- baddeleyite-type HfO2, substitutional N on the O site adjacent to substitutional N on the O site (N(O)–N(O)), defect charge +1, O site with CN = 3, C1 point symmetry: r²SCAN bond length r(N–N) in the defect center 1.370 angstrom, total spin moment m_spin 1 μB
- InGaZnO4 (space group P2/m), Si on Ga's site next to a vacancy of Ga, Ga and Zn ordered in rows, charge -1, spin 1/2, about C1 symmetry, nucleus: Zn with 4 O at 1.91 to 2.01 Å, 2.27 Å from the atom with the most spin: HSE06 (remark: this charge is never the stable one; the isotropic part lacks core polarization) isotropic hyperfine coupling constant of ⁶⁷Zn -29.4 MHz, ⁶⁷Zn anisotropic hyperfine constant b (A∥ = a + 2b) 3.50 MHz
- polar orthorhombic HfO2 (space group 29) with cation-site Ba at 3.12% and compensating O vacancies on 1.56% of the O sublattice, film orientation (001), -2% biaxial strain, Hf31BaO63 simulation cell, one quasi-random structure: LDA (remark: not checked against measurements) lattice constant a 5.098 angstrom, cell parameter b 4.879 angstrom, cell length c 5.095 angstrom
- Bi-doped 3C-SiC (F-43m) with 3.12% of the C sites substituted (1.5×10²¹ cm⁻³), periodic charge-neutral doping, pristine r2SCAN lattice constants, SOC not included: HSE06 on r2SCAN geometries (remark: not checked against measurements; the valence band edge is ill-defined) calculated mean energy of the Bi p level in the gap (above the valence band edge) 0.52 eV, calculated bottom of the Bi p level in the gap (above the valence band edge) 0.52 eV, calculated top of the Bi p level in the gap (above the valence band edge) 0.52 eV, occupancy of the Bi p level in the band gap 100 %, share on Bi of the Bi p level in the gap 28 %
- an isolated pair of neutral He and Tc atoms, lowest electronic state found, relative to the separate atoms: scalar-relativistic ωB97M-V (remark: not checked against measurements) interatomic potential energy U(r) at r = 0.3 Å 776.8 eV, interatomic potential energy U(r) at r = 0.35 Å 549.9 eV, interatomic potential energy U(r) at r = 0.4 Å 393.8 eV, interatomic potential energy U(r) at r = 0.45 Å 285.3 eV, interatomic potential energy U(r) at r = 0.5 Å 209.4 eV, interatomic potential energy U(r) at r = 0.6 Å 117.8 eV
- β-Si3N4(0001) with 6.0 NH2 and 6.0 NH per nm², band of the rock of NH2 bonded to Mo (one mode per cell) at the reacting site after the step N-MoCl4* + NH3 → N-MoCl3(NH2)* + HCl (earlier: MoCl5 binds at N-H and loses Cl as HCl; one surface proton had also moved), 1.5 nm² cell: r2SCAN+rVV10 (remark: such values missed their lab check in r2SCAN+rVV10; the product may have lower forms) harmonic wavenumber 769 cm⁻¹, harmonic frequency with H replaced by D 576 cm⁻¹
- otherwise clean pseudomorphic Si0.25Ge0.75(001)-2×1 on Si (−3.0% in-plane strain), reaction Cl* + H* → HCl(g) (recombinative desorption) at neighbouring atoms of two dimers in one row (Si-Cl and Si-H), surface supercell of 2.36 nm²: rev-vdW-DF2//r2SCAN+rVV10 (remark: r2SCAN+rVV10 missed its lab check on barriers; a state with two lone dangling bonds may have a lower, spin-polarized form; one random arrangement of the alloy; the saddle may be that of another motion) E_a 2.09 eV, reverse activation energy from the adsorbed products 0.07 eV, overall reaction barrier, maximum energy rise from any state to a subsequent state, including product desorption 2.36 eV
- [Ir(cyclo-CCHCHCHCH)(CH2CHCHCH2)] adsorbed on the (211) surface of iridium: rev-vdW-DF2 shortest bond from adsorbate Ir to surface Ir 2.58 angstrom, shortest C–Ir bond length between adsorbate and surface 2.13 angstrom, longest Ir–C bond in the adsorbed species 2.15 angstrom, maximum C–C bond distance in the adsorbate 1.51 angstrom
- (0001)-oriented wurtzite Al0.75Y0.25N between short-circuited silicon-terminated NiSi2(111) electrodes, 8 cation planes thick, ordered alloy with zigzag chains of the rarer cation, fluorite-type NiSi2 strained to fit the film, abrupt single-domain model: PBEsol on r2SCAN+rVV10 geometries (remark: the same calculation in HSE06 missed its lab check) electron injection barrier at the electrode from which the polarization points away 1.17 eV, E_C − E_F at the interface that the polarisation points towards 0.85 eV, p-type SBH (polarization away from the interface) 1.54 eV, E_F − E_V at the interface that the polarisation points towards 1.86 eV
- clean Si0.5Ge0.5(100) p(2x2) slab with tilted dimers, one impact of a neutral 25 eV Ar atom, incident along the normal, on a line that passes 0.68 Å from Ge 4.4 Å below the top and 1.25 Å from Si 5.8 Å below the top, slab at 0 K, at the moment of the greatest force on the projectile: r2SCAN molecular dynamics (remark: the slab is thin for this impact; one trajectory, not a mean) projectile depth below the topmost host atom (negative if above) 2.94 angstrom
- adsorbate-free CoSi2(111) cut to expose an intact Si-Co-Si sandwich layer, surface Si atom (bonded to 4 Co and Si, and to Ti of the adsorbate; 1.5 Å below the adsorbate-free surface's top heavy atom) beside reacted TiCl4 (split into Cl3Ti (on Co and Si) and Cl (on Co and Si)), coverage = 0.91/nm2: r2SCAN ΔSCF on r2SCAN+rVV10 geometries (remark: its lab check passed, but had no case like this; other products may be lower) binding energy of the Si 2p3/2 photoemission line (zero at the Fermi level, calibrated using one measured line) 99.53 eV, Si 2p3/2 binding energy shift relative to the substrate peak 0.14 eV, Si 2p3/2 BE shift from the substrate line (initial-state part only) 0.15 eV, final-state relaxation term in BE(Si 2p3/2) − BE(substrate Si 2p3/2) -0.01 eV
- InMe3 adsorbed on Si(111), with one Cl on each top Si atom, coverage 0.87 per nm², reacted: split into InC2H6Cl (with Cl from the surface, unbound) and CH3 (on Si), 1 In-C bond opened: RPBE-D3//r2SCAN+rVV10 (remark: not checked against measurements; other products may be lower) reactive chemisorption energy, gas-phase reference (negative = exothermic) -1.41 eV